Q: What does DFT (r2SCAN) give for interstitial N in Al3Ni2 in P-3m1, No. 164 (metastable site, N coordinated by 4 Al, Ni host atoms relaxed off their lattice sites, 1.32 Å from nearest ideal Ni site)?
A: The nearest N–Al separation is 1.85 Å.